[optB88-vdW] MgSe2 in Pnnm, neutral Se-on-Mg antisite, 24-atom cell, Se-rich (remark: doubtful: it includes the strain energy of another functional's geometry): formation energy = 1.7 eV
[HSE06] Hf3TiC2N2 in C2/m, neutral Hf vacancy (site 3 of 4), 48-atom cell, from the pure elements (remark: doubtful: it includes the strain energy of another functional's geometry): formation energy = 2.6 eV
[r2SCAN] Ga2Te5 in I4/m, Ir incorporated on the Te sublattice (3-fold site), 1/20 substitution: mean dopant–neighbour distance over the 2 closest atoms = 2.455 Å, change in average atomic volume = -5.339 %
[r2SCAN] Mn2FeAl3 in P4/mmm, Tl incorporated on the Al sublattice (13-fold site), 1/12 substitution: substitution energy E_sub = 2.8 eV
[rVV10] TaVSn2Se8 in P-1: average volume per atom = 25 A^3/atom
[HSE03+SOC] LaScPd2Ga2 in P-3m1, (10-10) surface plane, 7.7 Å thick film (remark: doubtful: it includes the strain energy of another functional's geometry): surface energy = 1.3 J m-2
[BEEF-vdW] Au7Ag5 in C2/m (remark: doubtful: it includes the strain energy of another functional's geometry): formation energy from the elements = 0.0 eV per atom
[r2SCAN] Y5Fe2 in C2/c, (100) surface plane, 7.7 Å thick film: mean distance to the closest neighbouring atom = 2.609 Å, vertical distance between the film's topmost and bottommost nuclei = 6.542 Å, minimum interatomic distance = 2.504 Å
[HSE06] BaNiSiGe in Pm: calculated band gap = 0.0 eV
[PBEsol] Rb2NaMnF6, (100) slab, approximately 12 Å thick, with H on the outermost F sites: thickness excluding van der Waals radii = 11.49 Å, distance from a substituent to the closest unsubstituted atom of the slab = 1.603 Å
[MACE-MPA-0 (machine-learned potential)] La3GeS2 in Immm: bulk elastic modulus = 67 GPa
[vdW-DF2] ScIn3S6 in P21/m (remark: doubtful: it includes the strain energy of another functional's geometry): formation energy from the elements = -0.9 eV per atom